r2SCAN+D3(BJ) gives Al8Te2Se3S3 in Cm a theoretical band-gap energy of 1.45 eV.
HSE06@PBE predicts that RbNaO8Br2 in R3m has a theoretical band-gap energy of 4.37 eV.
LDA predicts that ScSe in P63mc has a theoretical band-gap energy of 0.00 eV.
PBE predicts that Ag2PdO2 in Immm (ε_biax = +3.6% in the (001) plane, all other strains zero) has a theoretical band-gap energy of 0.00 eV.
PBEsol predicts that CsAuSe in Cmcm (+1.5% biaxial strain in the (001) plane) has a theoretical band-gap energy of 1.60 eV.
WC predicts that Mn3Co3Sn2 in P-4m2 (-1.6% biaxial strain in the (001) plane) has a theoretical band-gap energy of 0.00 eV.
HSE06@PBE predicts that MgBe2P2 in P-3m1 (-2.4% uniaxial strain along [11-20]) has a theoretical band-gap energy of 1.03 eV.
r2SCAN gives V2W3C2N3 in Pm (ε_biax = +3% in the (001) plane, all other strains zero) a theoretical band-gap energy of 0.00 eV.
PBEsol predicts that Pb2RuZrO6 in I4/m has a theoretical band-gap energy of 0.00 eV.
HSE06@PBE gives SnGeSi4N8 in Pm (-1.2% uniaxial strain along [100]) a theoretical band-gap energy of 4.09 eV.
Measurements on unstrained Si3N4 (amorphous) find a band gap of 5.0 eV (298 K). PBEsol predicts that silicon nitride in Fd-3m (in the unit cell of Ge3N4) has a theoretical band-gap energy of 2.63 eV.
LDA predicts that GaAlB2N4 in Pmm2 has a theoretical band-gap energy of 2.21 eV.
HSEsol predicts that CdPb3TeSe3 in Cm (remark: doubtful: the gap is so narrow that the bands may be crossed or inverted) has a theoretical band-gap energy of 0.12 eV.
In the lab, BeSe (F-43m) shows a band gap of 4.0 eV. GW (G0W0 from PBE) predicts that wurtzite beryllium selenide has a theoretical band-gap energy of 4.44 eV.
HSE06@PBE predicts that cristobalite-like boron phosphate ((001)-plane biaxial strain: -1.6%) has a theoretical band-gap energy of 9.48 eV.
PBEsol0 predicts that Hg5STe4 in Cm (in the unit cell of Cd5STe4) has a theoretical band-gap energy of 0.55 eV.